First-principles data

Formula; Symmetry; Case; measured; Functional; Remark; Result
CdPd7; Fm-3m; uniaxial strain ∥ [110]: +2.4%; -; MS-B86bl; -; "near-Fermi-level density of states (DOS, window half-width ≈ 0.2 eV) 1.409 states/eV per atom; strain energy 2.770 meV per atom; uniaxial stress (tension positive) 2.352 GPa"
CoIr3W2; R-3m; using the Nb2CoIr3 cell parameters; -; MS-PBEl; -; "near-Fermi-level density of states (DOS, window half-width ≈ 0.2 eV) 1.117 states/eV per atom; electron spin polarization in an energy window around E_F -33.92 %; highest spin magnetic moment among all atomic sites 1.429 μB"
RuCuZn; P4/nmm; -; -; vdW-DF-cx; -; near-Fermi-level density of states (DOS, window half-width ≈ 0.2 eV) 0.489 states/eV per atom
Ag2Au3; C2/m; biaxial ε_∥ = -1.2%, (001) plane; -; MGGAC; -; near-Fermi-level density of states (DOS, window half-width ≈ 0.2 eV) 0.251 states/eV per atom
GaNiRhSc; F-43m; -; -; HSE06; -; "near-Fermi-level density of states (DOS, window half-width ≈ 0.2 eV) 0.579 states/eV per atom; average v_F 4.948 10⁵ m/s; C11 112.5 GPa; C12 180.7 GPa; C44 76.24 GPa"
VPd3; Pm-3m; -; -; r2SCAN; doubtful; "near-Fermi-level density of states (DOS, window half-width ≈ 0.2 eV) 0.957 states/eV per atom; electron spin polarization in an energy window around E_F 68.10 %"
Co2InMg; Fm-3m; -; -; PBEsol+SOC; -; near-Fermi-level density of states (DOS, window half-width ≈ 0.2 eV) 0.991 states/eV per atom
Cu2HgGeS2Te2; Fmm2; +1.6% biaxial strain in the (010) plane, other dimensions held; -; r2SCAN; -; "near-Fermi-level density of states (DOS, window half-width ≈ 0.2 eV) 0.098 states/eV per atom; strain energy 4.963 meV per atom; average in-plane stress (tensile positive) 1.968 GPa"
Ru7Ti; Fm-3m; -; -; PBEsol+SOC; doubtful; near-Fermi-level density of states (DOS, window half-width ≈ 0.2 eV) 1.089 states/eV per atom
NiRu; Pm-3m; using the NiMn cell parameters; -; AM05; -; "near-Fermi-level density of states (DOS, window half-width ≈ 0.2 eV) 1.134 states/eV per atom; average v_F 4.236 10⁵ m/s; highest spin magnetic moment among all atomic sites 0.000 μB"
Mo3Pd; Pm-3n; -; -; r2SCAN; -; near-Fermi-level density of states (DOS, window half-width ≈ 0.2 eV) 0.957 states/eV per atom
NbO6Sr2Ti; I4/m; uniaxial strain ∥ [110]: +1%; -; vdW-DF2; -; near-Fermi-level density of states (DOS, window half-width ≈ 0.2 eV) 0.230 states/eV per atom
NTi; -; +1.5% (001) biaxial strain, out-of-plane dimension fixed; unstrained NTi (Fm-3m): plasma energy = 7 eV; r2SCAN+D3(BJ); -; "near-Fermi-level density of states (DOS, window half-width ≈ 0.2 eV) 0.416 states/eV per atom; average v_F 7.150 10⁵ m/s; Drude plasma energy ħω_p averaged over directions 7.737 eV; in-plane Drude plasma frequency 7.683 eV; intraband plasma energy for polarisation parallel to the c axis 7.842 eV; directionally averaged resistivity–mean free path product 6.105 10⁻¹⁶ Ω m²"
AuPt; P-6m2; -; -; HSE12s; -; "near-Fermi-level density of states (DOS, window half-width ≈ 0.2 eV) 0.567 states/eV per atom; average v_F 5.792 10⁵ m/s"
MnSe2; P63/mmc; using the VSe2 cell parameters; unstrained MnSe2 (pyrite, Pa-3): ordered moment = 5 μB (for Mn); HSE06; -; "near-Fermi-level density of states (DOS, window half-width ≈ 0.2 eV) 0.263 states/eV per atom; electron spin polarization in an energy window around E_F 100 %; highest spin magnetic moment among all atomic sites 3.777 μB"
AlCu2Ru; F-43m; -; -; LDA; -; "near-Fermi-level density of states (DOS, window half-width ≈ 0.2 eV) 0.357 states/eV per atom; average v_F 5.201 10⁵ m/s"
AlGe2In; P4/mmm; using the InAlSn2 cell parameters; -; HSE06; doubtful: it relaxed to a cell whose proportions differ from the given one's by over 8%; "near-Fermi-level density of states (DOS, window half-width ≈ 0.2 eV) 0.388 states/eV per atom; average v_F 8.091 10⁵ m/s"
Cd3Mg; I4/mmm; -; -; r2SCAN; -; "near-Fermi-level density of states (DOS, window half-width ≈ 0.2 eV) 0.356 states/eV per atom; Drude plasma energy ħω_p averaged over directions 9.230 eV; in-plane Drude plasma frequency 9.177 eV; intraband plasma energy for polarisation parallel to the c axis 9.334 eV; directionally averaged resistivity–mean free path product 8.387 10⁻¹⁶ Ω m²; ab-plane ρ × λ 8.548 10⁻¹⁶ Ω m²"
PtWZr6; I4/mmm; using the Nb6WPt cell parameters; -; HSE06; -; near-Fermi-level density of states (DOS, window half-width ≈ 0.2 eV) 0.776 states/eV per atom
Heusler Pd2ScSn; -; -; -; LDA; -; "near-Fermi-level density of states (DOS, window half-width ≈ 0.2 eV) 0.498 states/eV per atom; average v_F 4.942 10⁵ m/s"
Au2CaGa2Sr; P-3m1; -; -; LDA; -; near-Fermi-level density of states (DOS, window half-width ≈ 0.2 eV) 0.587 states/eV per atom
Cu3Ru; Pm-3m; -; -; HSE06; doubtful; "near-Fermi-level density of states (DOS, window half-width ≈ 0.2 eV) 0.476 states/eV per atom; average v_F 5.152 10⁵ m/s"
PtCd5; Cmmm; on the lattice of PtAu5; -; AM05; -; near-Fermi-level density of states (DOS, window half-width ≈ 0.2 eV) 0.234 states/eV per atom
Ag4In2La; I4/mmm; -; -; r2SCAN; -; near-Fermi-level density of states (DOS, window half-width ≈ 0.2 eV) 0.370 states/eV per atom